HCOOH adsorbed on Ir(211) precovered with 1.6 hfac per nm², 1.82 nm² cell, hfac: hexafluoroacetylacetonate by r2SCAN+rVV10//rev-vdW-DF2 (remark: the same calculation in rev-vdW-DF2 missed its lab check on clean surfaces) → adsorption energy (negative if bound) -1.71 eV
N2O adsorbed on Ru(0001) precovered with 0.6 cymene per nm², 1.59 nm² cell, cymene: p-cymene by r2SCAN+rVV10//rev-vdW-DF2 (remark: the same calculation in rev-vdW-DF2 missed its lab check on clean surfaces) → adsorption energy (negative if bound) -1.53 eV
I-precovered Mo(321) (5.4 I per nm²) with adsorbed N2H4, 1.11 nm² of surface per periodic cell by optB88-vdW//rev-vdW-DF2 (remark: the same calculation in rev-vdW-DF2 missed its lab check on clean surfaces) → adsorption energy (negative if bound) -1.30 eV, change in adsorption energy from the clean surface (positive if weaker) 0.55 eV
Co(CO)4 adsorbed on I-precovered (5.4 nm⁻²) Si-terminated CoSi2(111), 1.12 nm² of surface per periodic cell by r2SCAN+rVV10//rev-vdW-DF2 (remark: the same calculation in rev-vdW-DF2 missed its lab check on clean surfaces) → adsorption energy (negative if bound) -1.51 eV, change in adsorption energy from the clean surface (positive if weaker) 0.57 eV